At the HSEsol level, Ni₂PtCo₂Mn₃ (No. 42) (remark: doubtful: the run may have ended in a false, metastable or unconverged electronic or spin state) shows a net magnetic moment μ of 0.03 μB/atom.
According to r2SCANh, Fr₅BrClI₃ (No. 1) (Cm site ordering, fraction of unlike pairs = 37%) has a calculated bandgap of 4.57 eV.
According to LDA, Y₈C₂BiSb₃ (No. 38) (remark: doubtful: it includes the strain energy of another functional's geometry) has a formation enthalpy of -0.83 eV per atom.
At the r2SCAN-L level, In₂PdNi₂ (No. 156) shows an average volume per atom of 16.7 Å3/atom.
At the PBEsol level, In₅La₄O₁₃ (No. 55) shows a formation enthalpy of -2.39 eV per atom.
According to PBEsol, OsGaO4 (P21/c) (+0.5% biaxial strain in the (100) plane) has an average volume per atom of 10.5 Å3/atom.
According to PBEsol, VFeRhPt (Pmmm) (at 3 GPa) (remark: doubtful) has a density of states within about 0.2 eV of the Fermi energy of 0.597 states/eV per atom, an avg. Fermi velocity vF of 3.457 10⁵ m/s, a spin polarization around the Fermi energy of -46.37 %, a highest spin moment of any atom of 2.408 μB, a magnetocrystalline anisotropy per atom (positive favours an easy axis over an easy plane) of -0.577 meV atom⁻¹ and a MCA energy density (+ easy axis, − easy plane) of -7.134 MJ/m³.
At the rVV10 level, CuCoSe2 (P-4m2) (remark: not the ground state) shows a formation enthalpy of -0.05 eV per atom.
At the HSE06 level, Pb₄MgS₄Se (No. 160) shows a calculated bandgap of 0.82 eV.
At the r2SCAN+D3(BJ)-ATM level, In₈As₇Sb (No. 115) (+2.4% isotropic strain within the (001) plane) shows an average volume per atom of 29.5 Å3/atom.
At the PBEsol+D3 level, Rb2Sb2SSe3 (P1) shows a calculated minimum direct band gap of 1.603 eV.
At the LDA level, Zn2In2S2Se3 (P-3m1) shows an average volume per atom of 22.0 Å3/atom.
According to MACE-MPA-0 (machine-learned potential), PdPtZr₂ (No. 11) has a compression modulus of 133 GPa.
According to r²SCAN, NiPdK₂H₆ (No. 164) has a compression modulus of 30 GPa.
At the PBEsol level, KInCl3 (R-3) shows a formation enthalpy of -1.44 eV per atom.
According to r²SCAN, Al₂In₂NAs₃ (No. 25) (ε_[001] = -2%, uniaxial) has a lattice parameter a of 4.033 Å, a b of 7.959 Å, a lattice parameter c of 5.362 Å, a crystallographic density Dx of 5.039 g/cm³, an average nearest-neighbor distance of 2.253 Å and a d_min(Al–first shell) of 1.898 Å.
At the r²SCAN level, Ni5Al6 (Immm) shows an average volume per atom of 12.5 Å3/atom.
At the PBEsol level, Ga₃InBAs₅ (No. 160) (pressure: 2 GPa) shows an average volume per atom of 21.3 Å3/atom.
At the HISS level, Al₅Co₄Ta (No. 123) shows a density of states within about 0.2 eV of the Fermi energy of 0.224 states/eV per atom.
At the PBEsol level, SnNbTiHf (No. 99) (+0.8% isotropic strain within the (001) plane) shows an average volume per atom of 19.1 Å3/atom.
According to r2SCANh, Sr₂NCl (strontium nitride chloride) (No. 227) has a calculated bandgap of 2.29 eV.
According to PBEsol, RhBaO₆I (No. 149) has a static dielectric constant κ of 11.1.
At the MACE-MPA-0 (machine-learned potential) level, Mn₂PdPtFe₆ (No. 99) shows a second-order elastic constant C44 of 106.7 GPa, a Voigt-Reuss-Hill Poisson ratio ν_VRH of 0.298, a polycrystalline longitudinal elastic wave velocity vl of 4.748 km/s, a speed of sound (shear waves, polycrystal) of 2.549 km/s and a Debye temperature (elastic) of 366.1 K.
At the HSE06 level, BaPbAl4S8 (P422) (-1.5% biaxial strain in the (100) plane) shows a lattice parameter c of 5.820 Å, a crystallographic density Dx of 3.507 g/cm³, an average nearest-neighbor distance of 2.378 Å, a d_min(Al–first shell) of 2.244 Å, a maximum first-shell bond length around aluminum of 2.259 Å and a lattice strain perpendicular to the (100) planes of 1.082 %.
At the vdW-DF-C09 level, V5Mo2 (I4/mmm) shows a calculated bandgap of 0.00 eV.
According to vdW-DF2, SrZnO₂ (strontium zincate) (No. 166) has an effective mass of electrons of 0.48 m₀.
According to MS-B86bl, GaPtTi₄ (No. 97) (at the lattice parameters of Zr₄PtGa) has a density of states within about 0.2 eV of the Fermi energy of 1.851 states/eV per atom.
At the PET-OMat-S (machine-learned potential) level, Ga₅CoLa₃ (No. 189) shows a VRH shear modulus G of 30.53 GPa, an aggregate Young's modulus Y (VRH) of 78.80 GPa, a second-order elastic constant C11 of 83.94 GPa, a second-order elastic constant C12 of 45.87 GPa, a second-order elastic constant C13 of 50.03 GPa and a second-order elastic constant C33 of 111.2 GPa.
According to PBEsol, CO₂ (carbon dioxide) (No. 182) has a calculated bandgap of 5.53 eV.
According to PBEsol, SnVS₃Se (No. 46) (+1% isotropic strain within the (001) plane) has a lattice parameter a of 7.830 Å, a b of 10.39 Å, a lattice parameter c of 6.506 Å, a crystallographic density Dx of 4.327 g/cm³, an average nearest-neighbor distance of 2.404 Å and a d_min(Se–first shell) of 2.530 Å.
At the r²SCAN level, ZnPdC₄N₄ (No. 132) (pressure: 3 GPa) shows an average volume per atom of 17.0 Å3/atom.
According to PBEsol+D3(BJ), Sr₂SI₂ (No. 166) has an effective mass of electrons of 0.77 m₀.